crystal, system, theory, remark, result
low-density a-InGaZnO4 model with ρ = 5.53 g·cm⁻³, "O atom (of a hydroxyl; neighbours In at 2.20 Å (which has 4 O), In at 2.38 Å (6 O), In at 2.50 Å (5 O); H at 0.982 Å; 0.98 Å from the defect) at interstitial H (charge -1; as a hydroxyl; nearest metals Ga at 2.4 Å, In at 2.6 Å, In at 2.8 Å, Ga at 2.8 Å and In at 2.8 Å)", r2SCAN ΔSCF, "a learned potential made the glass; the structure isn't a minimum in HSE06; metals trap two of the electrons, and in HSE06 such forms are almost never as stable as charge +1; includes a lasting rearrangement of the glass; without the cell's charged background, about 0.2 eV higher per unit of positive charge", ΔBE(O 1s) relative to the O mean in the defect-free film 0.54 eV
HCl on chlorinated rutile TiO2(110) (2.6 terminal Cl and 2.6 bridging Cl per nm²), "intact molecule, surface coverage 0.87 nm^-2", r2SCAN+rVV10, -, distortion energy of the surface on adsorption 0.31 eV; adsorbate distortion energy 0.14 eV; interaction energy between the deformed adsorbate and the deformed surface -1.13 eV; non-local van der Waals contribution to the adsorption energy -0.22 eV; adsorption-induced change in zero-point energy 0.04 eV; highest harmonic vibrational frequency of the adsorbate 1759 cm-1
"one In atom on unsupported monolayer 1H-MoS2 with a 21.8° tilt boundary of pentagon-heptagon pairs, S-S bonded", -, RPBE on r2SCAN+rVV10 geometries, not checked against measurements, activation energy for penetration of the sheet from the site where it lands 2.43 eV
wurtzite GaN doped with 33.3% Y on the cation sites, "film orientation (0001), +2% biaxial strain, single quasi-random Ga32Y16N48 supercell, mono-domain", r2SCAN+rVV10, not checked against measurements, piezoelectric stress constant e33 2.15 C/m2; piezoelectric stress constant e31 -0.56 C/m2; piezoelectric stress constant e15 -0.23 C/m2; effective e31 of a clamped film -1.70 C/m2
monoclinic HfO2, "Os at the Hf position (OsHf), spin state with total moment 2 μB for defect charge +2 and 3 μB for defect charge +1", HISS, a lower electronic state was found; such values missed their lab check, "relaxation energy in charge state +2, from the equilibrium geometry of charge state +1 1.49 eV; Huang–Rhys factor in charge state +2, starting from the geometry of charge state +1 39; effective phonon energy at charge +2, +2/+1 configuration coordinate 34 meV; relaxation energy in charge state +1, from the equilibrium geometry of charge state +2 1.90 eV; Huang–Rhys factor in charge state +1, starting from the geometry of charge state +2 73; effective phonon energy at charge +1, +2/+1 configuration coordinate 23 meV"
"bare CoSi2(111), ending in a Si-Co-Si trilayer", "C atom (bonded to 3 H and N; one of 6 alike) of intact adsorbed ZrCp(NMe2)3, coverage 0.91 per nm²", r2SCAN+rVV10, -, C–H bond length 1.09 Å; C–N bond length 1.48 Å; vertical offset Δz from the highest non-H atom of the pre-adsorption surface 2.4 Å
wurtzite Al0.75Sc0.25N doped with 8.33% Ga on the cation sites, "film orientation (0001), +1% biaxial strain, single quasi-random Al32Sc12Ga4N48 supercell, mono-domain", DFT-LDA, the same calculation in r2SCAN+rVV10 missed its lab check, "d33,f (clamped film, out-of-plane) 12.60 pm/V"
the gas-phase dissociative ionization e⁻ + FeO(OH) → FeO + OH⁺ + 2 e⁻, -, PBE0-D3(BJ)//ωB97X-D3(BJ), not checked against measurements; a ground state's spin is unsure, thermochemical onset at 0 K 16.71 eV
crystalline Yb(C5H5)3, molecular P212121 phase with a 4-formula-unit primitive cell, PBE0-D4//rev-vdW-DF2, the same calculation in rev-vdW-DF2 missed its lab check on differences between like compounds, electronic energy change on sublimation (no vibrational terms) 104.6 kJ mol⁻¹; ΔH_sub(298 K) 98.9 kJ mol⁻¹; D4 dispersion correction to the static sublimation energy 105.8 kJ mol⁻¹
N2H4(ads) on Rh(211), -, RPBE//rev-vdW-DF2, the same calculation in rev-vdW-DF2 missed its lab check, "adsorbate binding energy (negative = attractive) -0.93 eV; E_f (vs. NH3(g), H2(g)) 1.08 eV"
α-cristobalite SiO2(101) with 4.9 Cl per nm², "reaction Ru(tmm)(CO)3 → Ru(tmm)(CO)2* + CO (Ru(tmm)(CO)3 = tricarbonyl(trimethylenemethane)ruthenium), 1.63 nm² cell", r2SCAN+rVV10, -, length of the new Ru-Cl bond in the product 2.56 Å
amorphous Al2O3 layer between (001)-oriented TiN electrodes, Al atom (bonded to 4 O at 1.86 to 1.99 Å and 1 N at 1.92 Å; 2.1 Å into the amorphous Al2O3 from the electrode's outer plane) in a stack, LAK ΔSCF on r2SCAN geometries, "atoms' shifts narrowly missed their lab check; one small model of the interface; the stack has a lower, rebuilt form; the oxide's binding energies are probably too high", Al 2p core-level binding energy referenced to EF and calibrated against one experimental peak 76.04 eV